Simulation summary

At the r²SCAN+D3(BJ) level, C10Br8 (space group P21/c) shows a softest optical mode frequency at q = 0 (negative if unstable) of 17.60 cm⁻¹.
According to SevenNet-l3i5 (machine-learned potential), Ca1 O6 Pd1 Se2 (space group C2/c, monoclinic) has a G_Hill of 19.56 GPa, an isotropic Young's modulus in the Voigt–Reuss–Hill (VRH) scheme of 51.27 GPa, a Poisson's ratio (Hill) of 0.311, a polycrystalline longitudinal elastic wave velocity vl of 4.018 km/s, a shear sound speed (polycrystalline) of 2.105 km/s and a Debye temperature ΘD from the average sound velocity of 283.8 K.
According to PBEsol+SOC, B4 Cr1 Fe1 Nb4 (space group P4/m, tetragonal) has a near-Fermi-level density of states (DOS, window half-width ≈ 0.2 eV) of 0.424 states/eV per atom, a largest local magnetic moment (spin contribution) of 1.679 μ_B and a magnitude of the largest atomic orbital magnetic moment of 0.052 μ_B.
According to r²SCAN+rVV10, beta-mercuric iodide has an effective mass of electrons of 0.77 m_0. Experimentally, HgI2 (phase not stated) has an electron mass of 0.37 m_e (single crystal, in the basal plane, 1.2 K, cyclotron resonance).
According to PBEsol+DMFT, Ge4 Ni2 Pt1 (space group R-3m, rhombohedral) has a largest screened d-shell local moment in the paramagnetic phase of 0.023 μ_B, a largest instantaneous d-shell magnetic moment of 0.986 μ_B and a mass enhancement m*/m of 1.088.
At the r2SCAN level, Mo4Ru5Ag (space group C2/m) shows a volume per atom of 15 Å^3/atom.
At the LDA level, Cu1 F4 Sc1 (space group P-43m, cubic) (at p = 4 GPa) shows a calculated band gap of 1.2 eV.
At the rev-vdW-DF2 level, Ta2WVTe8 (space group P3m1) (-0.8% biaxial strain in the (0001) plane) shows a volume per atom of 26 Å^3/atom.
According to HSE06, Sc4SbTe3 (space group P2/c) (remark: doubtful: it includes the strain energy of another functional's geometry) has a total-energy difference E − E(ordered I4/mmm) of 0.519 meV/atom.
At the rSCAN level, Cd3PbSe4 (space group Pm-3m) (on the lattice of Cd3PbS4) shows a calculated band gap of 0.0 eV.
At the r2SCAN level, Cl1 Cs2 Cu1 I5 Mn1 (space group Fmm2, orthorhombic) (two-up, one-down spin sequence) shows a largest local magnetic moment (spin contribution) of 3.937 μ_B and a ΔE vs. the calculation with initially parallel spins of 10.96 meV per Mn atom.
At the TASK level, LuSb2O4Cl (space group P4/mmm) shows a calculated minimum direct band gap of 2.422 eV.
According to r²SCAN+D3(BJ), TiCu5 (space group F-43m) has a ΔHf of 0.0 eV per atom.
At the MN15-L level, Ir1 Pb1 (space group Cmcm, orthorhombic) shows a near-Fermi-level density of states (DOS, window half-width ≈ 0.4 eV) of 0.469 states/eV per atom.
At the PBE+U level, Eu2ReTc3 (space group P63/mmc) shows a cell parameter a of 5.563 angstrom and a c-axis lattice parameter of 8.623 angstrom.
At the r2SCAN level, Cr1 Pd6 Pt1 (space group P4/mmm, tetragonal) (remark: without LO-TO splitting) shows a maximum zone-center phonon frequency (no LO-TO splitting) of 214 cm⁻¹.
According to PBEsol, Cu3 In2 (space group C2/m, monoclinic) has a volume per atom of 16 Å^3/atom.
At the PBEsol level, Ag2 Ge1 La1 Sb1 (space group P4/nmm, tetragonal) (remark: doubtful) shows a near-Fermi-level density of states (DOS, window half-width ≈ 0.2 eV) of 0.154 states/eV per atom.
At the PBEsol level, Ag1 Au2 In1 Sn2 (space group P-4m2, tetragonal) (remark: without LO-TO splitting) shows a maximum zone-center phonon frequency (no LO-TO splitting) of 153 cm⁻¹.
According to PBEsol, In1 N3 W1 (space group Pmc2_1, orthorhombic) (biaxially strained by +2% in the (001) plane) has a median optical transition energy E_med of 3.532 eV, a ΔE vs. the undeformed cell of 5.528 meV/atom and an average in-plane stress (σxx + σyy)/2 (tensile > 0) of 3.357 GPa.
At the PET-OMat-S (machine-learned potential) level, Nb2 S3 Se7 Sn3 (space group P3m1, trigonal) (remark: doubtful: it includes the strain energy of another functional's geometry) shows a ΔHf of -0.5 eV per atom.
At the rVV10 level, In2 Sb2 Se3 Te3 (space group P2/m, monoclinic) (lattice fixed to that of Bi2Sb2Se3Te3) shows a near-Fermi-level density of states (DOS, window half-width ≈ 0.2 eV) of 0.331 states/eV per atom.
At the r²SCAN+D3(BJ) level, Hf1 Mo1 S6 Zr1 (space group P312, trigonal) (remark: doubtful: the cells may be in different spin or electronic states, so their differences needn't come from the stated change) shows a volume per atom of 20 Å^3/atom.
According to PBEsol, magnesium metastannate (MgSnO3) (space group Cmcm, orthorhombic) has a volume per atom of 11 Å^3/atom.